Computed values

Task: estimate the PBE+SOC result for GaScSb$_2$SeTe$_5$ in Pm, No. 6 (remark: doubtful: it includes the strain energy of another functional's geometry).
Answer: E$_{mix}$ (ref. GaSb$_3$SeTe$_5$ and GaSc$_3$SeTe$_5$, both Pm) 6.448 meV/atom